Simulation summary

With r2SCAN+D3(BJ), we obtain for WSSe in #156 (remark: doubtful) an electron effective mass of 0.68 mₑ.

With revPBE+D3(BJ), we obtain for Li2Ag2Cl3Br in #160 an electron effective mass of 0.36 mₑ.

With GGA-PBEsol, we obtain for Y3NbO7 in Cmcm (remark: doubtful) an electron effective mass of 1.61 mₑ.

Calculations on Ba2HfZrO6 in P4/mmm with GGA-PBEsol yield an electron effective mass of 0.49 mₑ.

Calculations on SnSiO4 in P21 with GGA-PBE yield an electron effective mass of 0.59 mₑ.

Calculations on NaLi2N3O6 in Imm2 with GGA-PBEsol yield an electron effective mass of 3.79 mₑ.

Calculations on Ga5AlP3As3 in #6 with GGA-PBEsol (remark: doubtful) yield an electron effective mass of 0.31 mₑ.

Calculations on a sheet of copper monoiodide in #156 (1-layer-thick film) with PBE+D3(BJ) yield an electron effective mass of 0.36 mₑ.

With AM05, we obtain for AgInGe2O6 in #148 an electron effective mass of 0.30 mₑ.

With LDA, we obtain for a sheet of ordered In0.25Ga0.75Se in #8 (2 layers thick) an electron effective mass of 0.14 mₑ.

Calculations on Cu3AgO2 in #166 with GGA-PBE yield an electron effective mass of 1.07 mₑ.

With LDA, we obtain for W2MoS3Se3 in #8 (remark: doubtful) an electron effective mass of 0.58 mₑ.